First-principles data

CdIn₂GeN₄ (space group I4̄2m, no. 121); DFT-r2SCAN; Wulff shape elongation: 1; flatness of the Wulff construction: 1.13; percentage area of the main crystallographic form in the equilibrium habit: 35 %; area-averaged γ of the equilibrium crystal shape (ECS): 1.61 J/m2; formation energy at a particle size of 5 nm: 0.096 eV atom⁻¹; sphericity (Wulff construction): 0.928
W5N6 (space group P63/mcm), neutral W vacancy; DFT-r2SCAN; change in net spin moment caused by a single vacancy: 0.98 μ_B
thorium nickel germanide ThNiGe₂ (space group Cmcm, no. 63), (131) facet; DFT-r2SCAN; hydrogen adsorption energy calculated with the r²SCAN functional: -0.137 eV; CO adsorption energy using the regularized-restored SCAN (r²SCAN) functional: -1.55 eV; atomic hydrogen adsorption energy minus CO adsorption energy from the r²SCAN meta-GGA: 1.41 eV
Cu₂ZnSiTe₃S(010) (space group Cm, no. 8); the study of adsorption in HSE06+D4 (starting from r²SCAN's structures) (remark: at this coverage); H adsorption energy (HSE06+D4): 0.55 eV
TbNiZn (space group P-62m), (11-20) surface, no spin; DFT-r2SCAN; specific surface energy: 1.37 J/m2
Li2Ca (space group Fd-3m); DFT-r2SCAN; lowest antisite pair formation energy: 0.55 eV
gallium chromium telluride GaCr₄Te₈ (space group F4̄3m, no. 216); DFT-r2SCAN; ΔE_f: -0.43 eV atom⁻¹
copper silicide Cu₁₃Si₂ (space group Cmcm, no. 63); DFT-r2SCAN; bulk modulus K: 165 GPa
Sc₂CoZn intermetallic (space group Fm3̄m, no. 225); DFT-r2SCAN; bulk modulus K: 88 GPa
Hf₂Pd₃Cu intermetallic (space group P4mm, no. 99); DFT-r2SCAN; net magnetization: 0.00 μ_B/atom
ordered ZnTe₀.₅Se₀.₅ (space group R3m, no. 160); QSGW with the vertex; bandgap E_g (QSGW + vertex): 1.99 eV; smallest direct gap in vertex-corrected quasiparticle self-consistent GW: 1.99 eV [experimental value: ZnTe0.5Se0.5 (alloy, F-43m): band gap = 2.3 eV]
Fe5Ni7 (space group C2/m); DFT-r2SCAN; bulk modulus K: 195 GPa